Simulation summary

Compound  System  Theory  Remark  Overall reaction energy per atom removed [eV]
fluorinated monoclinic HfO2(-111), with 18.3 F per nm²  reaction Hf* + 4 F* + 2 N2H4(g) → Hf vacancy + HfF4(N2H4)2(g) at a top Hf atom (originally bonded to 6 F; already out on the surface, 6.3 Å from its lattice site), in a rebuilt form of the surface, 1.31 nm² cell  ωB97M-V//r2SCAN+rVV10  not checked against measurements; the surface has many rebuilt forms, and lower ones may exist; the surface is metastable, as it has a lower form  0.28
fluorinated α-phase Al$_2$O$_3$(0001) with 10.2 F per square nanometre  reaction Al* + 3 F* + 2 Hacnac(g) → Al vacancy + AlF(acnac)2(g) + 2 HF(g) (acnac = 4-iminopent-2-en-2-olate) at a top Al atom (originally bonded to 3 F and 3 O), for a reconstructed variant of the surface, lateral cell area 1.37 nm²  r2SCAN+rVV10  this method missed its lab check on which materials etch; the surface has many rebuilt forms, and lower ones may exist  3.90